First-principles data

When WAlSe2S2 (Cmmm, orthorhombic) is calculated with r2SCAN+SOC (remark: doubtful: the cell and its end members may not have kept one structure), the mixing enthalpy with respect to Cmmm WAlS4 and Cmmm WAlSe4 is -23.54 meV atom⁻¹.